Computed values

With r2SCAN, we obtain for the (11-20) surface of CaRu2O6 (space group P-31m) (10.4 Å film) an E<sub>surf</sub> of 0.89 J/m2.

With r2SCAN, we obtain for Ca<sub>4</sub>MgCdP<sub>2</sub>As<sub>2</sub> (space group Cm) a polycrystalline shear wave velocity of 3.118 km/s and a Debye temperature from elastic constants of 353.3 K.

With r2SCAN-L, we obtain for the (11-20) facet of VCo<sub>2</sub>Si<sub>3</sub> (space group R3m) (t<sub>film</sub> = 7.5 Å) a work function φ of 4.66 eV.

With HSE06, we obtain for Si<sub>Al</sub> (site 2 of 5) in Ga<sub>3</sub>Al<sub>5</sub>P<sub>5</sub>As<sub>3</sub> (space group Cm) (Si doping level: 10%) a calculated largest eigenvalue gap in the neighborhood of the Fermi level of 1.744 eV and a calculated ε(lowest unoccupied) − ε(highest occupied) of 0.000 eV.

Calculations on the (001) facet of ZrPtPd<sub>2</sub> (space group Cmcm) (t<sub>film</sub> = 4.6 Å) with r2SCAN yield a calculated energy gap of 0.00 eV.

Calculations on TiRu<sub>6</sub>Al<sub>5</sub> (space group Cmmm) with HSE06 yield a calculated energy gap of 0.00 eV.

Calculations on Ir<sub>12</sub>Ni<sub>3</sub>Ru (space group Immm) with N12 (remark: doubtful: it includes the strain energy of another functional's geometry) yield an energy relative to the composition-weighted average of Ir<sub>3</sub>Ni and Ir<sub>3</sub>Ru in their I4/mmm forms of 5.706 meV/atom.

Calculations on neutral v<sub>Ir</sub> (site 1 of 2) in Ir<sub>3</sub>Rh<sub>5</sub> (space group Pmm2) (supercell of 32 atoms) with r2SCAN yield a density of states within about 0.4 eV of the Fermi energy of 1.165 states/eV per atom.